hexagonal Pd2Si (space group P-62m, No. 189), migration of the Au interstitial | r²SCAN (remark: not checked against measurements; the whole cell distorts, so it may depend on the cell's size) | migration barrier (within the (001) plane): 3.38 eV | upper bound on the migration barrier (in all three dimensions): 3.44 eV | solution energy at the highest saddle (against bulk Au): 4.05 eV
C-substituted o-HfO2 (Pca2₁, polar) with C on 3.12% of anion sites and compensating vacancies on 3.12% of O sites, no applied stress, Hf32C2O60 model cell, single-domain crystal, axis convention: 1 the longest axis, 3 parallel to P on the fluorite-referenced branch | HSE06 (remark: not checked against measurements) | piezoelectric constant d33: -1.6 pm/V | piezoelectric constant d31: -3.4 pm/V | piezoelectric constant d32: -0.8 pm/V | piezoelectric constant d15: -1.3 pm/V | piezoelectric constant d24: 7.1 pm/V | piezoelectric constant d33,f of a clamped film (along c): -2.75 pm/V
amorphous In-Ga-Zn oxide (In:Ga:Zn = 5:1:3), O atom (bonded to 2 In and 1 Zn; 3.79 Å from the defect) at interstitial H (charge +1; as a hydroxyl; nearest metals Ga at 2.5 Å, In at 2.6 Å, In at 2.6 Å, In at 2.9 Å and In at 3.1 Å) | LAK on r2SCAN geometries (remark: such values missed their lab check; a learned potential made the glass) | quadrupole coupling C_Q of ¹⁷O: 3.18 MHz
bare Ti(0001) surface, C atom (in C2H6N; bonded to 3 H and N, and to 2 Ti of the surface) of reacted SiMe2(NMe2)2 (split into C4H10NSi (on Ti), 2 × H (on Ti) and C2H6N (on Ti)), surface coverage 0.84 nm⁻² | RPBE ΔSCF on r2SCAN+rVV10 geometries (remark: its lab check passed, but had no case like this; other products may be lower) | core-level C 1s binding energy (from the Fermi level, calibrated to one measured line): 285.90 eV
bare CoSi2(111), ending in a Si-Co-Si trilayer, Cl atom (in Cl3Ta; bonded to Ta) of reacted TaCl5 (split into Cl3Ta (on Co and Si), Cl (on Si) and Cl (on Co and Si)), coverage 0.91 per nm² | PBEsol ΔSCF on r2SCAN+rVV10 geometries (remark: not checked against measurements; other products may be lower) | core-level Cl 2p3/2 binding-energy shift (relative to Cl bonded to Ta in gaseous TaCl5, a mean over 5 such atoms, after adding the adsorbate-free surface's work function): -2.66 eV
rutile O2Ti, F_O–Al_Ti complex, charge -1, spin 1/2, about C1 symmetry, nucleus: O with 1 Al at 1.88 Å and 2 Ti at 1.89 to 1.98 Å, 1.98 Å from the atom with the most spin | HSE06 | isotropic ¹⁷O hyperfine coupling a: 2.89 MHz | axial ¹⁷O hyperfine coupling b (A∥ = a + 2b): 0.45 MHz | quadrupole coupling eQVzz/h of ¹⁷O: 2.07 MHz | field-gradient asymmetry η: 0.34 | net spin on the atom (in its Voronoi cell): -0.005 electrons | net p spin on the atom (in its PAW sphere): -0.009 electrons
monoclinic HfO2 (space group P21/c), Ca on Hf's site next to interstitial Li, in its lowest form at each charge | HSE06 (remark: not checked against measurements) | change in formation energy at a hydrostatic volume change of -1.5% (charge -1, Fermi level at the valence band top): 184 meV | change in formation energy at a hydrostatic volume change of +1.5% (charge -1, Fermi level at the valence band top): -171 meV | change in formation energy at -2% biaxial strain in the (001) plane (charge -1, Fermi level at the valence band top): 424 meV | change in formation energy at -1% strain under uniaxial stress along [100] (charge -1, Fermi level at the valence band top): 118 meV | change in formation energy at +1% strain under uniaxial stress along [100] (charge -1, Fermi level at the valence band top): -123 meV
thermal ALD of NiSi on Ni/Si-terminated NiSi(010) (axes b < a < c) from NiCp2, then SiH4, then H2, doses: 10 Pa for 2 s then 100 Pa for 10 s then 100 Pa for 10 s, with 5 s purges | a mean-field microkinetic model on rev-vdW-DF2 (worse than guessing on published processes) (remark: this model missed its lab check; growth from the precursor alone may be false; the model has no sink for the precursor's carbon, so any that stays limits growth; no growth of NiSi, with solid SiC favoured; that may be false, as this functional puts deposition too far uphill; a gap in growth may be false, as a full layer can jam in the model) | net Ni growth per cycle (200 °C): 0.00 atoms/nm² | net Si growth per cycle (200 °C): 0.0071 atoms/nm²
reaction Al(CH3)2Cl* → Al(CH3)Cl* + CH3* on Al-terminated θ-CuAl2(001) precovered with 3.8 (Cp) per nm², slab area 1.83 × 10⁻¹⁴ cm² per cell | rev-vdW-DF2 (remark: this method missed its lab check on clean surfaces' barriers; the barrier may be far too high, as the path may not begin at the reactant's lowest pose; the layer rearranges into a higher form than its reference, and a lower one may exist; the search may have missed a lower arrangement of the layer; it binds differently on the clean surface; the clean surface's cell may differ in width) | energy of the transition state less that on the clean surface, both relative to the gas: 1.66 eV
Si-Si bond-cleavage reaction of SiH2(NH2)-SiH3 with HF in aqueous medium (Si-rich silicon nitride cluster model), 3 additional explicit H₂O, etchant at 1 mol L⁻¹, associative reaction path | ωB97M-V/SMD//B3LYP-D4 (remark: this method missed its lab check) | electronic energy of the fourth transition state relative to the separated reactants (2 H transfers): -16.8 kJ/mol | electronic energy of the product complex relative to the separated reactants: -206.7 kJ/mol
hexagonal GaN, Li_i–Mn_Ga complex, charge +1, spin 2, about C1 symmetry, nucleus: Mn with 4 N at 1.91 to 2.13 Å and 1 Li at 2.35 Å, part of the defect and with the most spin | PBEsol on HSE06 geometries | net spin on the atom (in its Voronoi cell): 3.526 electrons
a shorted capacitor of wurtzite Ga0.67Sc0.33N (0001) between Ta(110) electrodes, 8 cation planes thick, ordered alloy with zigzag chains of the rarer cation, bcc Ta strained to fit the film, single domain | r2SCAN+rVV10 (remark: not checked against measurements; the electrode is strained by up to 6.4%; an interface reacted; rough, as the potential in the film isn't linear) | electric displacement field in the film's middle: 115.6 μC/cm²
aqueous oxidation of the Si-H bond of Si(OSiH3)(SiH3)2-H (a cluster model of silicon's native oxide) by H2O2 with HCl, 3 additional explicit water molecules, 1 M preassociated etchant, stepwise oxidation | r2SCAN-D4/SMD//B3LYP-D4 (remark: this method missed its lab check; in ωB97M-V/SMD it lies below a neighboring minimum, so is no barrier from that side) | Gibbs energy of the first transition state relative to the separated reactants (Si-O forms and 2 H transfers, 25 °C): 90.9 kJ/mol
gaseous As2, name: diarsenic | binary-encounter-Bethe (BEB) theory on G0W0 levels//ωB97X-D3(BJ) (remark: not checked against measurements) | total electron-impact ionization cross section at 70 eV: 8.52 Å² | total electron-impact ionization cross section at 100 eV: 7.63 Å² | total electron-impact ionization cross section at 200 eV: 5.39 Å² | total electron-impact ionization cross section at 500 eV: 2.90 Å² | total electron-impact ionization cross section at 1000 eV: 1.69 Å²
zircon (O4SiZr), Va_Si, net spin moment: 1 μB for charge -1, 0 μB for charge -2, metastable defect configuration for charge -1 | r²SCAN (remark: one charge is never the lowest (negative U); this method missed its lab check) | transition level above valence band (-1/-2): 2.07 eV | transition level below conduction band (-1/-2): 3.17 eV
vapor-phase protolysis ZnCl2 + CH3CH(CH3)OH -> Zn(CH3CH(CH3)O)Cl + HCl | ωB97M-V//ωB97X-D3(BJ) | reaction enthalpy at 298 K: 85.6 kJ/mol | Gibbs energy of reaction at 100 °C and 1 bar: 89.9 kJ/mol | Gibbs energy of reaction at 200 °C and 1 bar: 91.6 kJ/mol | Gibbs energy of reaction at 300 °C and 1 bar: 93.2 kJ/mol | Gibbs energy of reaction at 400 °C and 1 bar: 94.9 kJ/mol